DFT results

According to r2SCAN meta-GGA, Y₂Ru₃Ga₅ (#72) has a plasma frequency of 2.19 eV, a √⟨v_F²⟩ of 2.37 ×10⁵ m/s, a λ × ρ_0 of 26.1 ×10⁻¹⁶ Ω m², a minimum plasma energy ħω_p of 1.83 eV, a Drude plasma energy (maximum over directions) of 2.36 eV and a product of bulk resistivity and mean free path (ρ_0λ) along the optimal axis of 22.0 ×10⁻¹⁶ Ω m². At the r2SCAN meta-GGA level, DyZn₃ (#62) shows a bulk modulus K of 82 GPa. At the r2SCAN meta-GGA level, Mg₃Si₂ (#127) shows a distance between nearest silicon atoms of 2.33 Å and a NN Mg–Si separation of 2.75 Å. According to r2SCAN meta-GGA, BaPd5Si3 (Cmcm) has an ε_2 at 3 eV excluding the intraband (Drude) term of 9.5 and an ε_2 at 5 eV excluding the intraband (Drude) term of 5.6. According to r2SCAN meta-GGA, Y₂MgCBi (#123) has an electric field gradient (EFG) V_zz at carbon nuclei of 1.86 ×10²¹ V/m², a η_Q(C) of 0.00, an electric field gradient (EFG) V_zz at bismuth nuclei of -23.6 ×10²¹ V/m², a η_Q(Bi) of 0.00, an absolute value of the nuclear quadrupole coupling constant of bismuth of 241 MHz and a highest Bi NQR frequency of 40.1 MHz. At the r2SCAN shifted to the HSE06 gap level, KAcCuO₃ (#12) shows a computed energy difference ΔE (absorption onset minus band gap) of 0.14 eV, an absorption threshold for vertical transitions at α = 10 μm⁻¹ of 3.30 eV, a direct-transition absorption coefficient α(589 nm) of 0.00 per μm and a photovoltaic efficiency limit of a 0.5 μm film from direct optical transitions of 2.1 %. At the r2SCAN meta-GGA level, C₁₀H₁₈O₃ (#2) shows an electronic band gap at the r2SCAN level without SOC of 5.42 eV. According to r2SCAN meta-GGA, Ba₂Sr₂Au (#123) has a NN Sr–Au separation of 3.15 Å, a NN Ba–Au separation of 3.24 Å and a distance between nearest barium atoms of 4.45 Å. At the r2SCAN meta-GGA level, Th₂RuIr₃Si₄ (#115) shows a free-carrier plasma energy without interband screening of 3.52 eV, a minimum unscreened ħω_p over polarizations of 1.55 eV, a lowest plasmon energy of 17.67 eV, a total solar absorptance of an opaque surface of 49 %, a T_vis of a 10 nm film of 27 % and a spectral width of the hyperbolic regime of 0.00 eV. At the r2SCAN meta-GGA level, AlTi3N2 (P63/mmc) shows a plasma frequency of 2.69 eV, a √⟨v_F²⟩ of 2.59 ×10⁵ m/s, a λ × ρ_0 of 19.0 ×10⁻¹⁶ Ω m², a minimum plasma energy ħω_p of 2.34 eV, a Drude plasma energy (maximum over directions) of 2.85 eV and a product of bulk resistivity and mean free path (ρ_0λ) along the optimal axis of 15.9 ×10⁻¹⁶ Ω m². At the r2SCAN meta-GGA level, Mg₂Cu₅Ga₄ (#69) shows an absolute value of the nuclear quadrupole coupling constant of gallium of 34.9 MHz and a highest Ga NQR frequency of 17.7 MHz. At the r2SCAN meta-GGA level, Pd₂CuZn (#225) shows an average Bader volume of Pd of 16.1 Å^3, an average Bader volume of Cu of 11.1 Å^3 and an average Bader volume of Zn of 10.8 Å^3.